Simulation summary

We ran rev-vdW-DF2 on hcp zinc metal and found that its density of states within about 0.2 eV of the Fermi level is 0.284 states/eV per atom and its mean Fermi velocity is 11.26 10⁵ m/s.
When trigonal C₃Si₂Sn [P3m1] is calculated with revTPSS, the calculated band gap is 0.28 eV.
When PtFe [R-3m] (-3% biaxial strain in the (0001) plane) is calculated with PBEsol (remark: not the ground state), the net magnetic moment is 0.00 μB per atom. Experiment gives unstrained PtFe (L1_0, P4/mmm) a saturation moment per atom of 1.7 μB (approximate value, magnetometry).
When InGaO3 [R-3] (+1% biaxial strain in the (0001) plane, other dimensions held) is calculated with CHGNet 0.3.0 (machine-learned potential), the energy relative to the unstrained cell is 2.636 meV/atom and the mean in-plane stress, positive in tension is 3.748 GPa.